DFT (r2SCAN) gives monoclinic Co2Sn3 [C2/c, No. 15] a partial DOS of Co 3d states at E_F per eV and Co atom of 0.48, a partial DOS of Sn 5s states at E_F per eV and Sn atom of 0.024 and a partial DOS of Sn 5p states at E_F per eV and Sn atom of 0.18.
DFT (r2SCAN) gives cubic Ti2RhAl [F-43m, No. 216] a partial DOS of Ti 3d states at E_F per eV and Ti atom of 1.11, a partial DOS of Rh 4d states at E_F per eV and Rh atom of 0.45 and a partial DOS of Al 3p states at E_F per eV and Al atom of 0.13.
DFT (r2SCAN) gives orthorhombic SrMgPdGa2 [Imm2, No. 44] a partial DOS of Sr 4d states at E_F per eV and Sr atom of 0.63, a partial DOS of Pd 4d states at E_F per eV and Pd atom of 0.21, a partial DOS of Ga 4s states at E_F per eV and Ga atom of 0.049 and a partial DOS of Ga 4p states at E_F per eV and Ga atom of 0.64.
DFT (r2SCAN) predicts that orthorhombic ordered Ba0.375Sr0.125Ca0.5 [Pmn2_1, No. 31] has a partial DOS of Ba 5d states at E_F per eV and Ba atom of 0.43, a partial DOS of Sr 4d states at E_F per eV and Sr atom of 0.33 and a partial DOS of Ca 3d states at E_F per eV and Ca atom of 0.23.
DFT (r2SCAN) gives SrCa2Pd8Pt [R-3m] a partial DOS of Sr 4d states at E_F per eV and Sr atom of 0.21, a partial DOS of Ca 3d states at E_F per eV and Ca atom of 0.097, a partial DOS of Pd 4d states at E_F per eV and Pd atom of 0.72 and a partial DOS of Pt 5d states at E_F per eV and Pt atom of 0.96.
DFT (r2SCAN) predicts that hexagonal Ca2MgAg3 [P6_3/mmc, No. 194] has a partial DOS of Ca 3d states at E_F per eV and Ca atom of 0.68 and a partial DOS of Ag 4d states at E_F per eV and Ag atom of 0.037.
r2SCAN+rVV10 predicts that AgPdTe4 [P2/m] has a partial DOS of Ag 4d states at E_F per eV and Ag atom of 0.16, a partial DOS of Pd 4d states at E_F per eV and Pd atom of 0.18, a partial DOS of Te 5s states at E_F per eV and Te atom of 0.024 and a partial DOS of Te 5p states at E_F per eV and Te atom of 0.55.
DFT (r2SCAN) gives hexagonal Ti4AuC2S [P-6m2, No. 187] a partial DOS of Ti 3d states at E_F per eV and Ti atom of 0.90, a partial DOS of Au 5d states at E_F per eV and Au atom of 0.12, a partial DOS of C 2p states at E_F per eV and C atom of 0.083 and a partial DOS of S 3p states at E_F per eV and S atom of 0.043.
DFT (r2SCAN) predicts that tetragonal MnCuAu5 [P4/mmm, No. 123] has a partial DOS of Mn 3d states at E_F per eV and Mn atom of 0.18, a partial DOS of Cu 3d states at E_F per eV and Cu atom of 0.058 and a partial DOS of Au 5d states at E_F per eV and Au atom of 0.066.
DFT (r2SCAN) gives Ca3Cu2Ga7 [R-3m] a partial DOS of Ca 3d states at E_F per eV and Ca atom of 0.34, a partial DOS of Cu 3d states at E_F per eV and Cu atom of 0.079, a partial DOS of Ga 4s states at E_F per eV and Ga atom of 0.060 and a partial DOS of Ga 4p states at E_F per eV and Ga atom of 0.30.
DFT (r2SCAN) gives LaY2MgAu4 [R-3m] a partial DOS of La 5d states at E_F per eV and La atom of 1.00, a partial DOS of La 4f states at E_F per eV and La atom of 0.13, a partial DOS of Y 4d states at E_F per eV and Y atom of 1.00 and a partial DOS of Au 5d states at E_F per eV and Au atom of 0.078.
DFT (r2SCAN) predicts that orthorhombic ordered CrAs0.75P0.25 [Pmm2, No. 25] has a partial DOS of Cr 3d states at E_F per eV and Cr atom of 0.48, a partial DOS of As 4s states at E_F per eV and As atom of 0.012, a partial DOS of As 4p states at E_F per eV and As atom of 0.14 and a partial DOS of P 3p states at E_F per eV and P atom of 0.13.
DFT (r2SCAN) predicts that orthorhombic FeSb2 [Pnnm, No. 58] has a partial DOS of Fe 3d states at E_F per eV and Fe atom of 0.37, a partial DOS of Sb 5s states at E_F per eV and Sb atom of 0.009 and a partial DOS of Sb 5p states at E_F per eV and Sb atom of 0.090.
DFT (r2SCAN) predicts that rhombohedral Co3Ir2 [R-3m, No. 166] has a partial DOS of Co 3d states at E_F per eV and Co atom of 1.04 and a partial DOS of Ir 5d states at E_F per eV and Ir atom of 0.75.
r2SCAN+rVV10 gives monoclinic La4GeAsS2 [P2/m, No. 10] a partial DOS of S 3p states at E_F per eV and S atom of 0.042.
DFT (r2SCAN) gives tetragonal Rh5Pt4 [I4/mmm, No. 139] a partial DOS of Rh 4d states at E_F per eV and Rh atom of 1.87 and a partial DOS of Pt 5d states at E_F per eV and Pt atom of 1.15.